Simulation summary

CaLa3Fe in Pm-3m
functional: r2SCAN
net magnetization: 0.00 μB per atom

C8H2Cl5N in P21/m
functional: r²SCAN+rVV10
E_form: -0.05 eV/atom

LaFe9Si4 in I4/mcm
functional: r2SCAN
remark: metallic, and in good metals electrons carry most of the heat
B/G: 1.81
speed of sound (longitudinal): 5.51 km s⁻¹
speed of sound (transverse waves): 3.11 km s⁻¹
mean acoustic wave velocity: 3.45 km s⁻¹
Debye temperature: 432 K
minimum lattice thermal conductivity κ_min: 1.1 W/m·K

NaEu2Se3 (sodium europium selenide) in Immm, No. 71
functional: r²SCAN+rVV10
unscreened plasma energy of the conduction electrons: 1.03 eV
smallest principal Drude plasma energy ħω_p: 0.76 eV
lowest volume plasmon energy E_p: 0.61 eV
width of the transparency window above the plasmon: 0.00 eV
solar absorptance at zero transmittance: 82 %
light transmittance τ_v of a 10 nm layer: 79 %